{"compound": "GeSi3", "space_group": "P-4m2", "system": "palladium substituting for silicon, at the 1c lattice site of an ordered alloy, surrounded by 4 silicon atoms averaging 2.36 Å from the site", "method": "DFT (r2SCAN)", "remark": "may be far off, from a poor partition", "Bader charge of the Pd atom (defect charge +2) [e]": -0.94, "Bader charge of the Pd atom (defect charge +1) [e]": -0.98, "Bader charge of the Pd atom (defect charge 0) [e]": -1.04, "Bader charge of the Pd atom (defect charge -1) [e]": -1.09}
{"compound": "2H-WSe2", "space_group": "P63/mmc", "system": "palladium substituting for tungsten", "method": "r²SCAN+rVV10", "Bader charge of the Pd atom (defect charge -1) [e]": 0.12}
{"compound": "3C-SiC", "system": "palladium substituting for silicon", "method": "DFT (r2SCAN)", "Bader charge of the Pd atom (defect charge +2) [e]": 0.52, "Bader charge of the Pd atom (defect charge +1) [e]": 0.47, "Bader charge of the Pd atom (defect charge 0) [e]": 0.41, "Bader charge of the Pd atom (defect charge -1) [e]": 0.34}
{"compound": "bixbyite In2O3", "system": "palladium substituting for indium, at the 8a Wyckoff position with 6 O nearest neighbours, average distance 2.18 Å", "method": "DFT (r2SCAN)", "Bader charge of the Pd atom (defect charge +1) [e]": 1.51}